[r²SCAN+rVV10] CH5N7O3 (space group C2/c, No. 15): E(VB) − E(VB−1) = 0.00 eV
[r²SCAN+rVV10] NaLiCeSe3 (space group P2_1/m, No. 11): E(VB) − E(VB−1) = 0.03 eV
[r²SCAN+rVV10] KTlIn2I4 (space group P2/m, No. 10): E(VB) − E(VB−1) = 0.91 eV
[r²SCAN+rVV10] CsRbNaAs (space group P6_3mc, No. 186): E(VB) − E(VB−1) = 0.00 eV
[r²SCAN+rVV10] C14H40N6O16 (space group P-1): E(VB) − E(VB−1) = 0.02 eV
[r²SCAN+rVV10] HgZnSe2 (space group Pmn2_1, No. 31): E(VB) − E(VB−1) = 0.05 eV
[DFT (r2SCAN)] wurtzite AlP (space group P6_3mc, No. 186): E(VB) − E(VB−1) = 0.00 eV
[r²SCAN+rVV10] In2SnSe5 (space group P1, No. 1): E(VB) − E(VB−1) = 0.20 eV